DFT results

formula	space group	functional	density of states within about 0.2 eV of the Fermi level [states/eV per atom]
Y5Zn	P4/mmm	vdW-DF3-opt1	1.299